- BaNiSn [P2₁/c]: r2SCAN meta-GGA density of states at the Fermi level with spin-orbit coupling 0.33 per eV per atom
- BLa₂Pt₆Si [I4mm]: r2SCAN meta-GGA density of states at the Fermi level with spin-orbit coupling 0.40 per eV per atom, cohesion energy calculated with SO coupling 5.96 eV atom⁻¹
- AuMg₃Zn₂ [Cmmm]: r2SCAN meta-GGA density of states at the Fermi level with spin-orbit coupling 0.29 per eV per atom
- PuRb₂S₄U [P2/m]: r²SCAN+rVV10 density of states at the Fermi level with spin-orbit coupling 0.32 per eV per atom